Calculated properties

According to rev-vdW-DF2//r2SCAN+rVV10, the etch step (*O)3Si(SH) + HCl(g) → (*O)2SiCl(SH) + *OH (HCl breaking the Si-O back bond) on α-cristobalite SiO2(101) slab terminated by 4.9 single Si–OH groups per nm² of surface (1.63 nm² slab model) (remark: not checked against measurements) has an E_ads = E(surface + reactant) − E(surface) − E(reactant) of -0.36 eV, a product energy minus the sum of the isolated reactant energies of 0.95 eV and a reaction energy at the most favourable site found (product relative to separated reactants) of 0.11 eV.
At the rev-vdW-DF2//r2SCAN+rVV10 level, the reaction Ge2H6(g) + H* → GeH3* + GeH4(g) (exchange with a surface group; the molecule's Ge atom gives one of its own H atoms to the leaving group, and takes the surface's) at a surface Ge atom next to Si on hydrogen-covered silicon (001) 2×1 surface (lateral cell area of 2.36 nm²) (remark: not checked against measurements) shows an adsorption energy before reaction, E(adsorbed) − E(separated) of -0.34 eV, a ΔE_rxn from the separated reactants to the separated products of -0.30 eV, a reaction energy ΔE, separated reactants → adsorbed products (before desorption) of -0.51 eV and a product desorption energy of 0.21 eV.
According to RPBE//r2SCAN+rVV10, the etch step H2O2(g) → H2O (near the surface, with no covalent bond to it) + O (on the site's own Si and its neighbour Si), with the surface's Si-Si (the named bond) parted (the first reaction of H2O2 near the Si-Si dimer bond of (*Si)2(*SiH)Si(OH)) on Si(100)-(2×1), with one H on each dimer atom (1.18 nm² cell) (remark: not checked against measurements) has an E_ads of the reactant prior to reaction (more negative = stronger binding) of 0.01 eV and a reaction energy with the separated reactants as the zero of energy of -4.79 eV.
At the HSE06-D3(BJ)//r2SCAN+rVV10 level, the reaction O-H* + Ta(NtBu)(NEt2)3 → O-Ta(NtBu)(NEt2)2* + HNEt2 (first ligand exchange) on monoclinic HfO2(-111) ALD starting surface with 2.3 terminal hydroxyls and 2.3 bridging hydroxyls (OH) per nm² (lateral cell area of 1.31 nm²) (remark: not checked against measurements) shows an adsorption energy before reaction, E(adsorbed) − E(separated) of -2.15 eV, a ΔE_rxn from the separated reactants to the separated products of -0.98 eV, a best-site reaction energy including product desorption, from separated reactants to separated products (best of the sites found) of -2.96 eV, a reaction energy ΔE, separated reactants → adsorbed products (before desorption) of -2.07 eV and a product desorption energy of 1.10 eV.
According to RPBE//r2SCAN+rVV10, the reaction N-HfCl3* + N2H4 → N-HfCl2(NHNH2)* + HCl (co-reactant's ligand exchange; following N-H* + HfCl4 → N-HfCl3* + HCl; the grafted Hf is bonded to one N and three NH2 of the surface) on β-Si3N4(0001) with 6.0 NH2 and 6.0 NH per nm² (1.50 nm² cell) (remark: not checked against measurements) has an adsorption energy before reaction, E(adsorbed) − E(separated) of -0.11 eV, a ΔE_rxn from the separated reactants to the separated products of 1.17 eV, a best-site reaction energy including product desorption, from separated reactants to separated products (best of the sites found) of 1.11 eV, a reaction energy ΔE, separated reactants → adsorbed products (before desorption) of 0.97 eV and a product desorption energy of 0.20 eV.
According to RPBE//r2SCAN+rVV10, the reaction GeH4(g) → GeH3* + H* (dissociative adsorption) at the two atoms of one dimer (bare Ge and bare Ge) on Ge(001)-(2×1) with all other surface sites capped by H (lateral cell area of 2.56 nm²) (remark: not checked against measurements) has an adsorption energy before reaction, E(adsorbed) − E(separated) of 0.18 eV and a reaction energy with the separated reactants as the zero of energy, to the product of -1.10 eV.
According to HSE06-D3(BJ)//r2SCAN+rVV10, the ligand transfer F* + BBr3 → Br* + BFBr2, which hands Br to a top Ga atom (originally bonded to 3 F and 2 O) on fluorinated β-Ga2O3(010), θ(F) = 11.6 nm⁻² (A = 1.37 nm² per surface cell) (remark: not checked against measurements; the surface is metastable, as it has a lower form) has an E_ads of the reactant prior to reaction (more negative = stronger binding) of -1.80 eV and a reaction energy from the separated reactants to the separated products, in the surface's lowest form found of -1.39 eV.
At the r2SCAN+rVV10 level, the reaction SiH2Cl2(g) → SiHCl2* + H* (dissociative adsorption; SiHCl2 goes to the Sn atom and H to the Si atom) at the two atoms of one dimer (bare Si and bare Sn) on clean Si(001)-(2×1) (lateral cell area of 2.36 nm²) (remark: not checked against measurements) shows an adsorption energy before reaction, E(adsorbed) − E(separated) of -0.54 eV and a reaction energy relative to the separated reactants, product at the best site found of -1.79 eV.